HSE06-D3(BJ)//r2SCAN+rVV10 run on GaF3(01-12) with one added GaF3 unit, reaction Ga* + 3 F* + SiCl4(g) → GaF2Cl(g) + SiFCl3(g) at the added Ga atom (originally bonded to 6 F), surface area of 2.01 nm² per cell (remark: r2SCAN+rVV10 missed its lab check on which materials etch) finished: energy of the overall reaction per atom removed = 1.58 eV
DFT (r2SCAN) run on In-Ga-Zn oxide (amorphous, 1:3:2 metal atomic ratio), O atom (bonded to 2 In and 1 Ga; 3.17 Å from the defect) at interstitial H (charge +1; as a hydroxyl; nearest metals Zn at 2.5 Å, In at 2.7 Å, Zn at 2.8 Å, Ga at 3.0 Å and Zn at 3.0 Å) (remark: not checked against measurements; a learned potential made the glass; without the cell's charged background, about 0.2 eV higher per unit of positive charge; with the core hole its sign may differ) finished: O 1s BE shift (initial state only) vs. mean O BE of the defect-free film = 0.15 eV, initial-state O 1s core-level shift (CLS) from the same atom's binding energy in the pristine structure = -0.05 eV